DFT results

Formula, Space group, Case, Theory, Remark, Result
V3PdN, Pm-3m, -, GAM, -, density of states within about 0.2 eV of the Fermi level 0.992 states/eV per atom
Ir₃Cu, #123, -, HISS, -, elastic constant C13 223.5 GPa; elastic constant C33 377.1 GPa; elastic constant C44 201.7 GPa; Poisson's ratio (Hill average) 0.259; longitudinal speed of sound in a polycrystal 5.238 km/s; transverse speed of sound in a polycrystal 2.988 km/s
Mg₃V₂O₈, #64, "+1.5% biaxial strain in the (100) plane, other dimensions held", r2SCAN meta-GGA, -, lowest optical phonon at the zone centre (negative if imaginary) 144.3 cm⁻¹; mean electronic relative permittivity 3.529; long-wavelength refractive index (mean over directions) 1.879
SrAu₂Zn, #166, -, optPBE-vdW, -, formation energy -0.62 eV per atom
Rb₄HFBr₂, #10, -, r2SCAN meta-GGA, -, mean distance from the F site to its 6 nearest neighbours 2.972 Å
Ba₂LaTaO₆, #148, -3% biaxial strain in the (0001) plane, r2SCAN meta-GGA, -, lowest optical phonon at the zone centre (negative if imaginary) -70.58 cm⁻¹; mean electronic relative permittivity 4.312; long-wavelength refractive index (mean over directions) 2.077; birefringence (extraordinary less ordinary index) -0.017
LiIrTe₂, #194, -, MACE-MPA-0+D3(BJ) (machine-learned potential), without LO-TO splitting, highest zone-center phonon frequency 181 cm⁻¹
NiAuTe, F-43m, -, PET-OMat-S (machine-learned potential), -, shear modulus (Hill average) 7.64 GPa; Young's modulus (Hill average) 22.35 GPa; elastic constant C11 110.5 GPa; elastic constant C12 90.64 GPa; elastic constant C44 6.41 GPa; Poisson's ratio (Hill average) 0.462
BaScSe2, R-3m, -, HISS, -, volume 26.4 Å³ per atom
K₃O₄F, #139, -, r2SCAN meta-GGA, -, formation energy -1.32 eV per atom
ordered Hf₀.₅Ti₀.₅Si₂C₃, #8, -, HSE06 hybrid DFT, -, theoretical smallest direct gap 1.513 eV; hole mass (harmonic mean over directions) 1.062 m_e
cubic RbMgCl₃, -, "+1% biaxial strain in the (110) plane, other dimensions held", WC, -, lowest optical phonon at the zone centre (negative if imaginary) 62.43 cm⁻¹